PBE predicts that hexagonal La₂O₃ (P3̄m1) (remark: doubtful) has a hole mass (harmonic mean over directions) of 1.581 m_e. PBE gives ordered Cd₀.₅Zn₀.₅Se₀.₅Te₀.₂₅S₀.₂₅ (P3m1) (2/2 SL) a hole mass (harmonic mean over directions) of 0.221 m_e. r2SCAN predicts that ordered Sc₀.₅In₀.₅N (P3m1) (2/2 SL) has a hole mass (harmonic mean over directions) of 0.631 m_e. PBE gives LiSScSe (P3m1) (4/4 SL) a hole mass (harmonic mean over directions) of 0.807 m_e.